Simulation summary

crystal	symmetry	case	theory	remark	result
wurtzite CSi	-	+2.4% [1-100] uniaxial strain	GFN1-xTB (tight binding)	-	energy relative to the unstrained cell 7.003 meV/atom; uniaxial stress, positive in tension 8.265 GPa
rock-salt NTi	-	-1.5% [001] uniaxial strain	GFN1-xTB (tight binding)	-	energy relative to the unstrained cell 1.631 meV/atom; uniaxial stress, positive in tension -4.214 GPa
GaAl2Sb2As	P3m1	+3% biaxial strain in the (10-10) plane	PET-OMAD-S (machine-learned potential)	-	energy relative to the unstrained cell 15.29 meV/atom; mean in-plane stress, positive in tension 2.975 GPa
Nb2CN	P4/mmm	+3% uniaxial strain along [100]	PET-OMat-S (machine-learned potential)	-	energy relative to the unstrained cell 8.304 meV/atom; uniaxial stress, positive in tension 7.887 GPa
hcp Ag	P6_3/mmc, no. 194	-3.6% biaxial strain in (0001), no Poisson relaxation	GFN1-xTB (tight binding)	-	energy relative to the unstrained cell 43.20 meV/atom; mean in-plane stress, positive in tension -11.49 GPa
Ba2HfO6Zr	P4/mmm, no. 123	+2.25% [001] uniaxial strain	PBEsol	-	energy relative to the unstrained cell 6.145 meV/atom; uniaxial stress, positive in tension 6.023 GPa
Ca3F8Pb	P4/mmm, no. 123	shear strain of +5.4% between the [110] and [001] directions	PET-MAD-S 1.6 (machine-learned potential)	-	energy relative to the unstrained cell 3.999 meV/atom; shear stress 1.616 GPa
Ba2O6PbRu	P4/mmm, no. 123	+3.6% uniaxial deformation along [100], cell otherwise fixed	PBEsol	doubtful	energy relative to the unstrained cell 12.12 meV/atom
Al3Ga3In2N8	Pm, no. 6	shear strain of +2.25% between the [001] and [010] directions	MACE-MPA-0 (machine-learned potential)	-	energy relative to the unstrained cell 1.318 meV/atom; shear stress 1.525 GPa
Ag2AlCu2	R3m, no. 160	(0001)-plane biaxial strain: -1.6%	EAM (force field)	-	energy relative to the unstrained cell 4.694 meV/atom; mean in-plane stress, positive in tension -3.187 GPa
Ge3N8Si3	Pm, no. 6	(010)-plane biaxial strain: -1%	PBEsol	doubtful	energy relative to the unstrained cell 3.749 meV/atom
KO3RbSn2	R-3m, no. 166	(0001)-plane biaxial strain: +0.8%	PBE+D3(BJ)	-	energy relative to the unstrained cell 0.861 meV/atom; mean in-plane stress, positive in tension 0.739 GPa
Na3PS4	I-43m	+3% uniaxial strain along [111]	optB88-vdW	-	energy relative to the unstrained cell -0.579 meV/atom; uniaxial stress, positive in tension -0.291 GPa
Ba2O6SnTi	Amm2, no. 38	+2.4% uniaxial deformation along [001], cell otherwise fixed	PBEsol+U	-	energy relative to the unstrained cell 5.423 meV/atom; uniaxial stress, positive in tension 5.143 GPa
O6P2Zn	Cc, no. 9	-1% [100] uniaxial strain	CHGNet 0.3.0 (machine-learned potential)	-	energy relative to the unstrained cell 0.263 meV/atom; uniaxial stress, positive in tension -0.550 GPa
AuCuSn2	P-3m1	-4.5% uniaxial strain along [1-100]	PBE	doubtful	energy relative to the unstrained cell 6.655 meV/atom
Cd2AsI	P3m1	+3% shear strain between [0001] and [1-100]	PBE+D3(BJ)	-	energy relative to the unstrained cell 0.156 meV/atom; shear stress 0.044 GPa
BiCl4Li	-	isolated sheet, biaxial strain ε_∥ = -0.75%	PBE	-	energy relative to the unstrained cell 0.379 meV/atom; mean in-plane stress, positive in tension -0.185 N/m
Mo2S3Se	-	isolated sheet, biaxial strain ε_∥ = +2%	SevenNet-l3i5 (machine-learned potential)	-	energy relative to the unstrained cell 10.41 meV/atom; mean in-plane stress, positive in tension 2.686 N/m
AlB3N2P2	P3m1, no. 156	(0001)-plane biaxial strain: +1.2%	r2SCAN+D3(BJ)	doubtful	energy relative to the unstrained cell 5.965 meV/atom
SSe3TeZn5	Imm2, no. 44	(001)-plane biaxial strain: +1.6%	PET-OMAD-S (machine-learned potential)	-	energy relative to the unstrained cell 2.647 meV/atom; mean in-plane stress, positive in tension 1.155 GPa
Ge4Si	C2/m, no. 12	+1.6% biaxial strain in (100), no Poisson relaxation	PET-OMat-S (machine-learned potential)	-	energy relative to the unstrained cell 5.503 meV/atom; mean in-plane stress, positive in tension 2.309 GPa
Ti5C2N3	I4/mmm	-1% biaxial strain in the (110) plane	PET-MAD-S 1.6 (machine-learned potential)	-	energy relative to the unstrained cell 3.868 meV/atom; mean in-plane stress, positive in tension -6.439 GPa
AlGaO3	R3, no. 146	(0001)-plane biaxial strain: +1.5%	PBE	-	energy relative to the unstrained cell 6.203 meV/atom; mean in-plane stress, positive in tension 6.946 GPa